Relaxed structures from a DFT study of Au on Ga's site at the As core of the perfect 60° dislocation in GaAs (F-43m)

They can include metastable forms and reference structures, such as a clean host or a free molecule. Learned potentials proposed many of the starting structures, and made any amorphous part.

The defect in the dipole's cell (As288AuGa287, charge -2), relaxed in r2SCAN:
576
Lattice="18.9511 -19.7375 -0.8986 22.6495 19.7375 0.508 0 0 16.0337" pbc="T T T"
As 24.809 -0.421 -0.21
As 23.007 -3.696 0.025
Ga 18.332 -2.87 0.022
Ga 25.316 -2.859 0.022
As 16.096 -3.746 0.113
As 20.666 -16.862 0.185
Ga 16.13 -16.041 0.249
Ga 23.054 -16.039 0.165
As 23.198 -13.564 0.224
As 25.604 -10.261 0.238
Ga 20.927 -9.445 0.221
As 20.869 -6.983 0.169
As 27.955 -6.907 0.217
Ga 16.261 -6.189 0.229
Ga 23.176 -6.158 0.151
As 30.342 -3.426 0.187
As 16.284 -13.587 0.309
Ga 25.556 -12.751 0.256
Ga 18.584 -12.739 0.254
As 18.624 -10.281 0.261
Ga 27.95 -9.422 0.286
Ga 30.3 -5.973 0.291
Ga 14.067 -9.487 0.369
As 14.008 -7.064 0.372
Ga 11.654 -3.044 0.423
As 11.781 -10.288 0.485
Ga 32.881 -2.734 0.497
As 11.165 -0.691 0.48
Ga 9.469 -6.356 0.595
As 40.452 -0.436 0.638
As 7.163 -7.05 0.707
As 9.463 -3.977 0.698
As 33.527 -0.318 0.713
Ga 35.929 0.436 0.664
Ga 5.181 -2.848 0.836
As 36.474 2.859 0.819
Ga 34.44 7.039 0.942
As 5.753 -0.445 1.03
Ga 8.213 0.296 1.004
Ga 1.225 0.437 1.008
Ga 32.133 3.96 1
As 8.834 2.744 1.139
As 32.129 6.352 1.051
As 29.895 3.113 1.16
Ga 27.56 7.081 1.247
Ga 29.813 10.281 1.152
Ga 11.336 3.461 1.302
As 11.316 6.015 1.275
As 13.658 9.456 1.293
As 27.521 9.5 1.255
Ga 22.975 10.286 1.349
Ga 25.336 13.595 1.325
Ga 25.447 3.745 1.417
As 18.405 6.159 1.427
As 25.312 6.191 1.357
Ga 13.647 6.937 1.353
Ga 20.711 6.988 1.415
As 20.671 9.448 1.381
Ga 16.002 10.28 1.36
As 23.033 12.742 1.372
As 16.067 12.765 1.359
Ga 18.427 13.562 1.394
As 18.634 16.023 1.447
As 25.515 16.043 1.397
Ga 21.007 16.867 1.447
As 16.252 2.843 1.505
As 23.208 2.866 1.521
Ga 18.552 3.695 1.52
As 14.456 -0.528 1.665
Ga 16.68 0.399 1.737
As 21.349 -0.43 1.789
As 28.267 -0.35 1.787
Ga 23.608 0.426 1.757
As 19.514 -3.708 2.045
Ga 21.79 -2.87 2.003
Ga 30.28 0.884 2.026
As 26.601 -3.645 2.066
Ga 14.933 -2.922 2.107
Ga 28.952 -2.755 2.128
As 17.212 -16.885 2.239
Ga 19.548 -16.026 2.197
As 19.714 -13.564 2.249
Ga 22.044 -12.734 2.226
As 22.091 -10.265 2.225
Ga 24.419 -9.439 2.229
As 17.416 -7.008 2.232
As 24.383 -6.965 2.169
Ga 19.694 -6.164 2.167
Ga 26.712 -6.122 2.196
Ga 15.184 -12.744 2.326
As 29.118 -10.309 2.309
Ga 17.482 -9.457 2.27
As 31.477 -6.879 2.322
As 15.204 -10.31 2.351
Ga 12.873 -6.294 2.403
As 12.764 -3.888 2.391
Ga 10.638 -9.532 2.517
Ga 33.856 -6.115 2.459
As 34.027 -3.636 2.504
As 10.611 -7.134 2.566
Ga 36.461 -2.863 2.56
Ga 6.076 -6.2 2.733
As 36.995 -0.434 2.657
Ga 39.371 0.416 2.651
As 6.169 -3.769 2.821
Ga 8.476 -3.084 2.753
Ga 32.573 0.713 2.753
Ga 35.463 3.772 2.841
As 35.543 6.196 2.918
As 2.282 -0.415 3.016
Ga 4.661 0.436 3.014
As 33.171 3.072 2.969
As 9.091 -0.724 3.1
As 5.211 2.865 3.086
Ga 7.656 3.622 3.123
Ga 30.993 7.107 3.081
As 30.964 9.509 3.131
Ga 28.764 3.905 3.18
As 7.759 6.118 3.167
As 28.712 6.314 3.234
Ga 10.136 6.899 3.255
As 24.112 9.459 3.346
Ga 12.486 10.332 3.277
Ga 26.393 10.311 3.274
As 26.427 12.747 3.314
As 12.657 2.707 3.357
As 26.597 2.915 3.425
As 14.872 6.125 3.382
As 21.879 6.162 3.424
Ga 17.2 6.969 3.417
Ga 24.159 7.009 3.365
As 17.178 9.445 3.373
Ga 19.506 10.266 3.385
As 19.573 12.73 3.396
Ga 21.9 13.567 3.385
As 22.101 16.024 3.444
Ga 24.433 16.893 3.412
Ga 13.132 0.247 3.545
As 19.759 2.862 3.548
Ga 14.975 3.64 3.464
Ga 22.036 3.706 3.511
Ga 27.042 0.498 3.742
As 17.876 -0.439 3.791
As 24.812 -0.424 3.798
Ga 20.142 0.417 3.76
As 23.008 -3.697 4.034
Ga 18.335 -2.874 4.032
Ga 25.318 -2.861 4.03
As 16.098 -3.746 4.125
As 20.65 -16.858 4.198
Ga 23.025 -16.019 4.19
As 23.189 -13.552 4.234
As 25.602 -10.263 4.241
Ga 20.926 -9.449 4.228
As 20.868 -6.986 4.177
As 27.955 -6.911 4.223
Ga 16.266 -6.192 4.241
Ga 23.175 -6.159 4.157
As 30.343 -3.429 4.193
Ga 16.131 -16.039 4.257
As 16.28 -13.584 4.319
Ga 25.551 -12.753 4.258
Ga 18.582 -12.741 4.261
As 18.622 -10.283 4.269
Ga 27.949 -9.427 4.291
Ga 30.299 -5.976 4.297
Ga 14.078 -9.519 4.375
As 14.027 -7.102 4.373
Ga 11.648 -3.06 4.4
As 11.794 -10.325 4.483
Ga 32.881 -2.734 4.503
As 11.138 -0.693 4.486
Ga 9.469 -6.398 4.599
As 7.155 -7.063 4.71
As 9.468 -4.014 4.709
As 40.44 -0.436 4.65
As 33.526 -0.316 4.718
Ga 35.928 0.44 4.668
Ga 5.158 -2.863 4.844
As 36.472 2.865 4.827
Ga 34.447 7.01 4.946
As 5.684 -0.443 5.046
Ga 8.095 0.326 5.031
Ga 1.206 0.443 5.026
Ga 32.133 3.951 5.007
As 32.13 6.341 5.057
As 8.799 2.735 5.153
As 29.895 3.104 5.168
Ga 29.811 10.266 5.158
Ga 11.324 3.441 5.31
As 11.309 5.999 5.288
Ga 27.558 7.074 5.255
As 13.654 9.447 5.301
As 27.517 9.493 5.262
Ga 25.325 13.589 5.333
Ga 25.447 3.741 5.424
As 18.397 6.149 5.435
As 25.309 6.187 5.364
Ga 13.643 6.926 5.362
Ga 20.705 6.981 5.423
As 20.665 9.442 5.389
Ga 15.999 10.274 5.369
Ga 22.968 10.281 5.357
As 23.024 12.737 5.38
As 16.064 12.761 5.367
Ga 18.424 13.559 5.404
As 25.494 16.04 5.404
As 16.237 2.834 5.513
As 23.208 2.863 5.527
Ga 18.545 3.684 5.529
As 18.629 16.021 5.458
Ga 21 16.866 5.461
As 14.371 -0.534 5.722
As 21.353 -0.435 5.793
As 28.268 -0.353 5.795
Ga 16.632 0.387 5.752
Ga 23.611 0.423 5.762
Ga 21.791 -2.875 6.013
Ga 30.283 0.877 6.037
As 19.513 -3.712 6.057
As 26.602 -3.646 6.074
Ga 14.942 -2.924 6.121
Ga 28.954 -2.758 6.134
As 17.208 -16.884 6.249
Ga 19.543 -16.022 6.214
Ga 22.04 -12.73 6.241
As 22.09 -10.262 6.234
Ga 24.417 -9.435 6.232
As 17.417 -7.013 6.244
As 24.383 -6.962 6.174
Ga 19.695 -6.168 6.177
Ga 26.713 -6.123 6.201
As 19.711 -13.562 6.259
Ga 15.183 -12.745 6.343
As 29.116 -10.309 6.316
Ga 17.482 -9.462 6.282
As 31.476 -6.88 6.33
As 12.788 -3.937 6.34
As 15.202 -10.31 6.375
Ga 12.884 -6.344 6.391
Ga 10.646 -9.586 6.51
As 10.628 -7.198 6.545
Ga 33.854 -6.115 6.467
As 34.024 -3.637 6.511
Ga 36.455 -2.862 6.569
Ga 6.059 -6.234 6.738
Ga 8.414 -3.164 6.738
As 36.985 -0.433 6.664
Ga 39.355 0.42 6.66
As 6.115 -3.803 6.83
Ga 32.576 0.712 6.764
Ga 35.464 3.773 6.856
As 35.541 6.198 6.938
As 2.267 -0.41 7.032
Ga 4.636 0.456 7.046
As 33.171 3.073 6.98
As 8.844 -0.764 7.118
As 5.192 2.88 7.1
Ga 7.629 3.64 7.139
Ga 30.99 7.093 7.086
As 30.962 9.492 7.136
Ga 28.763 3.897 7.187
As 7.751 6.13 7.173
As 28.709 6.305 7.241
Ga 10.131 6.901 7.264
Ga 12.486 10.331 7.285
Ga 26.385 10.298 7.281
As 26.411 12.732 7.322
As 12.639 2.725 7.4
As 26.595 2.911 7.433
As 14.868 6.12 7.394
As 21.877 6.158 7.431
Ga 17.2 6.965 7.428
Ga 24.157 7.003 7.372
As 17.177 9.442 7.382
As 24.105 9.452 7.353
Ga 19.506 10.264 7.395
As 19.572 12.729 7.405
Ga 21.9 13.566 7.396
Ga 24.435 16.893 7.43
Ga 14.987 3.637 7.484
Ga 22.038 3.702 7.516
As 22.101 16.024 7.456
As 19.763 2.859 7.554
Ga 13.186 0.323 7.695
Ga 27.042 0.495 7.75
As 17.881 -0.443 7.783
As 24.813 -0.427 7.805
Ga 20.147 0.414 7.758
As 23.01 -3.701 8.043
Ga 18.333 -2.876 8.044
Ga 25.319 -2.863 8.038
As 16.094 -3.752 8.135
As 20.651 -16.856 8.211
Ga 23.032 -16.018 8.229
As 23.19 -13.548 8.245
As 25.6 -10.247 8.245
Ga 20.927 -9.449 8.239
As 20.87 -6.987 8.188
As 27.956 -6.906 8.23
Ga 16.262 -6.199 8.25
Ga 23.177 -6.163 8.167
As 30.342 -3.427 8.203
As 11.015 -0.898 8.242
Ga 16.13 -16.042 8.27
As 16.282 -13.587 8.332
Ga 18.584 -12.742 8.275
Ga 25.546 -12.73 8.267
As 18.624 -10.284 8.28
Ga 27.95 -9.42 8.298
Ga 30.3 -5.973 8.304
Ga 14.068 -9.501 8.395
As 14.011 -7.078 8.403
Ga 11.64 -3.265 8.352
As 11.783 -10.305 8.516
Ga 32.882 -2.734 8.512
Ga 9.471 -6.529 8.574
As 9.458 -4.166 8.626
As 7.142 -7.101 8.711
As 40.424 -0.434 8.656
As 33.526 -0.317 8.73
Ga 35.929 0.438 8.682
As 36.472 2.863 8.84
Ga 5.167 -2.86 8.871
Ga 1.182 0.448 9.038
Ga 32.134 3.955 9.018
Ga 34.443 7.026 8.967
As 5.641 -0.421 9.079
Ga 7.99 0.433 9.126
As 32.129 6.347 9.07
As 8.783 2.792 9.168
As 29.895 3.11 9.179
Ga 29.799 10.236 9.164
As 11.306 6.023 9.303
Ga 27.553 7.062 9.263
As 13.656 9.454 9.309
As 27.506 9.477 9.269
Ga 25.331 13.592 9.347
Ga 11.342 3.482 9.37
Ga 25.445 3.736 9.433
As 18.405 6.156 9.444
As 25.305 6.181 9.373
Ga 13.649 6.935 9.378
Ga 20.711 6.985 9.431
As 20.67 9.446 9.398
Ga 16.001 10.278 9.378
Ga 22.974 10.284 9.368
As 23.029 12.74 9.39
As 16.065 12.764 9.375
Ga 18.424 13.561 9.412
As 25.501 16.043 9.422
As 16.259 2.843 9.524
As 23.206 2.861 9.536
Ga 18.562 3.692 9.536
As 18.626 16.023 9.466
Ga 20.996 16.866 9.471
As 14.415 -0.526 9.737
Ga 16.667 0.398 9.744
As 21.354 -0.436 9.795
As 28.268 -0.351 9.805
Ga 23.612 0.422 9.768
Ga 21.791 -2.875 10.02
Ga 30.282 0.882 10.046
As 19.514 -3.712 10.064
As 26.602 -3.645 10.084
Ga 14.915 -2.942 10.117
Ga 28.954 -2.756 10.144
Ga 19.545 -16.025 10.228
As 22.092 -10.262 10.246
Ga 24.421 -9.438 10.248
As 24.385 -6.964 10.186
Ga 19.695 -6.168 10.185
Ga 26.714 -6.122 10.212
As 17.21 -16.885 10.261
As 19.715 -13.563 10.271
Ga 22.045 -12.729 10.256
As 29.121 -10.288 10.325
Ga 17.482 -9.461 10.29
As 17.416 -7.013 10.252
As 31.479 -6.871 10.339
Ga 15.183 -12.742 10.351
As 15.201 -10.307 10.383
Ga 12.86 -6.286 10.421
As 12.73 -3.867 10.416
As 9.685 -0.869 10.379
Ga 10.637 -9.537 10.549
Ga 33.857 -6.111 10.476
As 34.025 -3.633 10.521
As 10.604 -7.137 10.602
Ga 8.605 -3.14 10.642
Ga 36.458 -2.861 10.58
Ga 6.105 -6.184 10.736
As 36.989 -0.433 10.677
Ga 39.362 0.418 10.678
As 6.25 -3.746 10.809
Ga 32.574 0.713 10.774
Ga 35.462 3.773 10.866
As 35.541 6.198 10.949
As 2.237 -0.412 11.033
As 33.17 3.073 10.99
Ga 4.598 0.454 11.094
As 5.223 2.876 11.121
Ga 30.993 7.105 11.1
Ga 7.669 3.686 11.193
Ga 28.764 3.904 11.199
As 7.754 6.174 11.174
As 30.962 9.507 11.151
As 28.712 6.313 11.252
Ga 10.135 6.929 11.284
Ga 12.491 10.344 11.294
Ga 26.402 10.319 11.289
As 26.449 12.758 11.326
As 12.694 2.739 11.402
As 26.596 2.916 11.443
As 14.885 6.142 11.403
As 21.884 6.166 11.44
Ga 17.211 6.979 11.435
Ga 24.164 7.013 11.381
As 17.184 9.453 11.39
As 24.12 9.464 11.362
Ga 19.511 10.27 11.403
As 19.574 12.733 11.413
Ga 21.901 13.568 11.405
Ga 24.427 16.893 11.441
Ga 15.005 3.66 11.487
Ga 22.042 3.709 11.526
As 22.097 16.024 11.464
As 19.767 2.865 11.565
Ga 13.171 0.284 11.668
As 17.892 -0.436 11.787
As 24.813 -0.424 11.813
Ga 20.155 0.419 11.761
Ga 27.042 0.499 11.76
Ga 18.326 -2.873 12.045
Ga 25.318 -2.861 12.047
As 16.087 -3.749 12.136
As 23.01 -3.699 12.051
As 20.659 -16.86 12.221
Ga 23.042 -16.023 12.226
Ga 20.928 -9.447 12.249
As 20.87 -6.985 12.196
As 27.956 -6.903 12.242
Ga 23.177 -6.161 12.176
As 30.342 -3.424 12.212
Ga 16.129 -16.039 12.279
As 16.283 -13.585 12.34
As 23.198 -13.552 12.258
Ga 18.584 -12.74 12.283
Ga 25.558 -12.74 12.288
As 18.624 -10.283 12.289
As 25.604 -10.253 12.264
Ga 27.951 -9.417 12.312
Ga 16.26 -6.193 12.255
Ga 30.3 -5.971 12.315
Ga 14.068 -9.492 12.4
As 14.008 -7.068 12.406
Ga 11.633 -2.998 12.446
As 11.046 -0.622 12.364
As 11.785 -10.302 12.526
Ga 32.88 -2.732 12.522
Ga 9.46 -6.313 12.616
As 7.164 -7.036 12.729
As 9.443 -3.915 12.741
As 40.437 -0.436 12.674
As 33.525 -0.316 12.739
Ga 35.928 0.439 12.691
Ga 5.186 -2.897 12.845
As 36.472 2.864 12.849
As 5.711 -0.521 12.984
Au 7.871 0.625 13.033
Ga 32.133 3.957 13.027
Ga 34.442 7.029 12.976
Ga 1.203 0.441 13.062
As 8.926 2.856 13.133
As 32.129 6.349 13.08
As 29.894 3.11 13.188
Ga 29.817 10.291 13.175
Ga 11.374 3.53 13.34
As 11.339 6.061 13.306
Ga 27.562 7.086 13.272
As 13.667 9.474 13.319
As 27.525 9.507 13.28
Ga 25.335 13.582 13.348
Ga 25.448 3.747 13.442
As 25.314 6.195 13.382
Ga 13.663 6.964 13.383
Ga 20.713 6.989 13.441
As 20.672 9.448 13.407
Ga 16.01 10.29 13.387
Ga 22.976 10.283 13.375
As 23.032 12.736 13.395
As 16.07 12.772 13.385
Ga 18.429 13.565 13.422
As 25.518 16.022 13.41
As 16.262 2.854 13.534
As 23.211 2.868 13.546
Ga 18.561 3.7 13.547
As 18.409 6.163 13.453
As 18.63 16.025 13.476
Ga 21.001 16.867 13.482
As 14.471 -0.513 13.706
As 21.354 -0.431 13.805
As 28.266 -0.349 13.815
Ga 16.695 0.413 13.756
Ga 23.612 0.427 13.777
Ga 21.788 -2.871 14.027
As 19.51 -3.708 14.068
As 26.602 -3.643 14.093
Ga 14.931 -2.919 14.129
Ga 30.281 0.882 14.057
Ga 19.546 -16.024 14.231
As 24.384 -6.963 14.197
Ga 19.693 -6.164 14.192
Ga 26.713 -6.12 14.222
Ga 28.953 -2.754 14.154
As 17.211 -16.886 14.267
As 19.716 -13.563 14.277
Ga 22.046 -12.729 14.26
As 22.093 -10.262 14.254
As 29.121 -10.293 14.335
Ga 17.482 -9.458 14.297
Ga 24.421 -9.437 14.258
As 17.415 -7.009 14.258
As 31.478 -6.871 14.348
Ga 15.182 -12.738 14.357
As 15.2 -10.302 14.387
Ga 12.864 -6.263 14.42
As 12.75 -3.849 14.414
Ga 10.633 -9.507 14.54
Ga 33.857 -6.111 14.485
As 34.024 -3.634 14.53
As 10.602 -7.102 14.587
Ga 36.457 -2.862 14.588
As 36.99 -0.434 14.685
Ga 39.361 0.418 14.685
Ga 6.094 -6.173 14.764
As 6.206 -3.743 14.846
Ga 8.488 -2.921 14.815
Ga 32.574 0.713 14.783
Ga 35.462 3.775 14.873
As 9.207 -0.583 15.025
As 2.318 -0.417 15.036
Ga 4.731 0.408 15.019
As 33.17 3.074 14.998
As 35.541 6.2 14.956
As 5.256 2.852 15.098
Ga 7.715 3.641 15.13
Ga 30.993 7.116 15.106
Ga 28.764 3.91 15.206
As 7.767 6.138 15.198
As 30.964 9.52 15.157
As 28.713 6.32 15.259
Ga 10.14 6.921 15.286
Ga 12.49 10.342 15.304
Ga 26.401 10.323 15.3
As 26.443 12.759 15.339
As 12.672 2.721 15.385
As 14.882 6.136 15.408
As 21.885 6.168 15.449
Ga 17.206 6.977 15.444
Ga 24.164 7.015 15.391
As 17.184 9.452 15.399
As 24.12 9.465 15.371
Ga 19.512 10.271 15.411
As 19.579 12.735 15.421
Ga 21.908 13.57 15.41
Ga 24.459 16.894 15.434
As 26.597 2.92 15.451
Ga 14.982 3.648 15.495
Ga 22.042 3.711 15.536
As 22.118 16.026 15.467
Ga 13.15 0.25 15.594
As 19.767 2.867 15.575
As 17.9 -0.433 15.804
Ga 20.159 0.421 15.777
Ga 27.039 0.501 15.768
